Simulation summary

DD-RSH-CAM gives interstitial Ni in h-BN (#194) (remark: a lower state may be missing; this method missed its lab check) a highest thermodynamically stable charge state of 2 e and a lowest stable charge state q of -2 e.
r²SCAN with HSE06 band edges gives a Cr-for-Ga substitution in ordered Ga0.125Al0.875N (#8) (an ordered alloy) (remark: a charge may not be stable; this method missed its lab check) a highest thermodynamically stable charge state of 3 e and a lowest stable charge state q of -2 e.
r²SCAN with HSE06 band edges gives interstitial H in 3C-SiC a highest thermodynamically stable charge state of 1 e and a lowest stable charge state q of -1 e.
r²SCAN+rVV10 with HSE06 band edges gives a Cr-for-W substitution in 2H-WS2 (#194) (remark: this method missed its lab check) a highest thermodynamically stable charge state of 0.00 e and a lowest stable charge state q of -1 e.
r²SCAN with HSE06 band edges gives an As-for-Dy substitution in cubic Dy2O3 (on the 8a site with 6 O neighbours at a mean 2.28 Å) a highest thermodynamically stable charge state of 2 e and a lowest stable charge state q of -2 e.
DD-RSH-CAM gives interstitial Ru in wurtzite AlN (P63mc) (remark: a lower state may be missing; this method missed its lab check) a highest thermodynamically stable charge state of 3 e and a lowest stable charge state q of -2 e.
HSE06 gives interstitial F in HfSiO4 (I41/amd) (remark: a lower state may be missing; this method missed its lab check) a highest thermodynamically stable charge state of 2 e and a lowest stable charge state q of -1 e.
r²SCAN with HSE06 band edges predicts that an Au-for-Si substitution in ordered Ge0.25Si0.75 (#115) (an ordered alloy, on the 2g site with 2 Si + 2 Ge neighbours at a mean 2.38 Å) (remark: this method missed its lab check) has a highest thermodynamically stable charge state of 1 e and a lowest stable charge state q of -1 e.
r²SCAN+rVV10 with HSE06 band edges gives an O-for-As substitution in ZB InAs (remark: this method missed its lab check) a highest thermodynamically stable charge state of 1 e and a lowest stable charge state q of 0.00 e.
HSE06 predicts that Ta_Pt in free-standing monolayer 1T-PtSe2 (remark: a charge is only barely stable) has a q_max (stable charge states) of 1 e and a minimum stable defect charge q_min of -1 e.
HSE06 gives a Ti-for-Zr substitution in ordered Hf0.5Zr0.5O2 (#65) (remark: the carriers may be the host's own; a charge may not be stable; a further charge may be stable; this method missed its lab check) a highest thermodynamically stable charge state of 2 e.
r²SCAN+rVV10 with HSE06 band edges gives a Li-for-Cd substitution in wurtzite CdSe (#186) (remark: this method missed its lab check) a highest thermodynamically stable charge state of 0.00 e and a lowest stable charge state q of -1 e.